Simulation summary

tetragonal FePd$_{4}$Cu$_{3}$ in P4/mmm by r²SCAN => calculated band gap 0.00 eV
ZrPt8 in I4/mmm by r²SCAN => volume 15.7 Å³/atom